First-principles data

K2HfF6 (C2/c) (+1% biaxial strain in the (001) plane) was studied in PET-OMAD-S (machine-learned potential), where its ΔE vs. the undeformed cell equals 0.682 meV atom⁻¹ and its mean in-plane stress (negative in compression) equals 0.747 GPa. Within optB88-vdW, InGa$_{3}$Se$_{2}$S$_{2}$ (P3m1) (-2.25% biaxial strain in the (0001) plane) is found to have a ΔE vs. the undeformed cell of 8.546 meV atom⁻¹ and a mean in-plane stress (negative in compression) of -2.473 GPa. Within MACE-MPA-0 (machine-learned potential), MgLu4Pd2Zn (R-3m) (+2.4% biaxial strain in the (0001) plane) is found to have a ΔE vs. the undeformed cell of 9.513 meV atom⁻¹ and a mean in-plane stress (negative in compression) of 2.874 GPa. Within DFT (PBE), SrTiO$_{3}$ (Amm2) (-2% biaxial strain in the (010) plane) is found to have a ΔE vs. the undeformed cell of 10.91 meV atom⁻¹ and a mean in-plane stress (negative in compression) of -7.163 GPa.